{"formula": "dried amorphous SiO2, with strained, exposed Si and 1.4 free OH per nm²", "case": "surface Si atom (bonded to 3 O, and to Br of the adsorbate; 1.5 Å below the adsorbate-free surface's top heavy atom) beside reacted HfBr4 (split into Br3Hf (on O and Si) and Br (on Si)), coverage 0.69 per nm²", "xc": "r2SCAN+rVV10", "remark": "one small patch, and a learned potential made the glass; the surface is metastable, as it has a lower form; other products may be lower", "shortest bond length Si-O [Å]": 1.63, "longest bond length Si-O [Å]": 1.65, "bond length Si-Br (to the adsorbate) [Å]": 2.25}